beta-Ga2O3 (C2/m), Be on Ga's site, charge 0, spin 1/2, on the Ga site with 4 O at a mean 1.84 Å, about Cs symmetry, nucleus: Ga with 4 O at 1.83 to 1.88 Å, 4.38 Å from the atom with the most spin by r²SCAN on HSE06 geometries => ⁶⁹Ga quadrupole coupling constant 17.3 MHz, atomic spin population (Voronoi partitioning) 0.000 electrons
gallium mononitride (GaN), palladium-for-gallium substitution (PdGa), charge 0, spin 3/2, about C3v symmetry, nucleus: Ga with 4 N at 1.93 to 1.95 Å, 3.21 Å from the atom with the most spin, mean of 6 alike by DD-PBE0 on HSE06 geometries => ⁶⁹Ga quadrupole coupling constant -4.31 MHz, atomic spin population (Voronoi partitioning) 0.006 electrons